DFT results

Crystal  Symmetry  Case  Functional  Remark  Result
PrCo4B  P6/mmm, #191  -  DFT (r2SCAN)  4f levels left out  computed band gap 0.00 eV
Sr2OSe  P4/nmm, #129  -  r2SCAN+rVV10  -  energy of formation -2.64 eV per atom
Ca6Au5Sn  Immm, #71  119Sn Mössbauer spectrum  DFT (r2SCAN)  -  isomer shift against CaSnO3 or SnO2 (Sn) 2.07 mm/s; quadrupole splitting (Sn) 0.80 mm/s; field gradient Vzz (Sn) -9.45 ×10²¹ V/m²; field gradient's asymmetry (Sn) 0.35
LiSc2TaO6  R3, #146  -  DFT (r2SCAN)  -  electron density of states mass 14 m_e; effective density of conduction states at 300 K 1.3e+21 per cm³; distance to the next conduction band 0.05 eV; hole mass 6.0 m_e; hole density of states mass 13 m_e; effective density of valence states at 300 K 1.1e+21 per cm³